r2SCAN meta-GGA predicts that orthorhombic intermetallic Pd₃Pt₃Sn₂ (Pmmm) has a colour CIELAB (L*) of 84, a colour CIELAB (a*) of 1, a colour CIELAB (b*) of 2 and a colour CIELAB (C*) of 2.
r2SCAN meta-GGA predicts that monoclinic intermetallic LaNiIr (C2/m) has a colour CIELAB (L*) of 80, a colour CIELAB (a*) of 0.00, a colour CIELAB (b*) of 2 and a colour CIELAB (C*) of 2.
r2SCAN meta-GGA predicts that cubic yttrium oxide Y₄O (Pm3̄m) has a colour CIELAB (L*) of 75, a colour CIELAB (a*) of 0.00, a colour CIELAB (b*) of 1 and a colour CIELAB (C*) of 1.
r2SCAN meta-GGA gives Sc3Pt2Ga4 (C2/m) a colour CIELAB (L*) of 77, a colour CIELAB (a*) of 0.00, a colour CIELAB (b*) of 4 and a colour CIELAB (C*) of 4.
r2SCAN meta-GGA gives Y2Sc2Ge2O (I4/mmm) a colour CIELAB (L*) of 73, a colour CIELAB (a*) of -6, a colour CIELAB (b*) of 6 and a colour CIELAB (C*) of 9.
r2SCAN+rVV10 predicts that Y6BiAs3Se2 (C2/m) has a colour CIELAB (L*) of 60, a colour CIELAB (a*) of 0.00, a colour CIELAB (b*) of -7 and a colour CIELAB (C*) of 7.
r2SCAN meta-GGA gives hexagonal Ti₄C₂SeS (P6̄m2) a colour CIELAB (L*) of 71, a colour CIELAB (a*) of 3, a colour CIELAB (b*) of 10 and a colour CIELAB (C*) of 11.
r2SCAN meta-GGA gives Tb5Au2Bi (I4/mcm) a colour CIELAB (L*) of 73, a colour CIELAB (a*) of 2, a colour CIELAB (b*) of 9 and a colour CIELAB (C*) of 9.
r2SCAN meta-GGA gives hexagonal Sc₄C₂TeSe (P6̄m2) a colour CIELAB (L*) of 70, a colour CIELAB (a*) of -9, a colour CIELAB (b*) of 9 and a colour CIELAB (C*) of 13.
r2SCAN meta-GGA predicts that monoclinic KV₂TeO₈ (C2/m) has a colour CIELAB (L*) of 36, a colour CIELAB (a*) of 1, a colour CIELAB (b*) of -14 and a colour CIELAB (C*) of 14.
r2SCAN meta-GGA gives Sc5Rh4Si6 (Immm) a colour CIELAB (L*) of 73, a colour CIELAB (a*) of -2, a colour CIELAB (b*) of -3 and a colour CIELAB (C*) of 3.
r2SCAN meta-GGA predicts that TiCoPtCu (Pmmm) has a colour CIELAB (L*) of 85, a colour CIELAB (a*) of 0.00, a colour CIELAB (b*) of 2 and a colour CIELAB (C*) of 2.
r2SCAN meta-GGA predicts that tetragonal intermetallic HfPt₇ (I4/mmm) has a colour CIELAB (L*) of 85, a colour CIELAB (a*) of -3, a colour CIELAB (b*) of 10 and a colour CIELAB (C*) of 11.
r2SCAN meta-GGA gives monoclinic calcium scandium zirconium arsenide Ca₃ScZr₂As₆ (C2/m) a colour CIELAB (L*) of 70, a colour CIELAB (a*) of -2, a colour CIELAB (b*) of 18 and a colour CIELAB (C*) of 18.
r2SCAN meta-GGA gives cubic scandium zinc germanide Sc₆Zn₂₃Ge (Fm3̄m) a colour CIELAB (L*) of 79, a colour CIELAB (a*) of 6, a colour CIELAB (b*) of 2 and a colour CIELAB (C*) of 6.
r2SCAN meta-GGA predicts that Ca3AgAu3 (Imm2) has a colour CIELAB (L*) of 82, a colour CIELAB (a*) of -2, a colour CIELAB (b*) of 10 and a colour CIELAB (C*) of 11.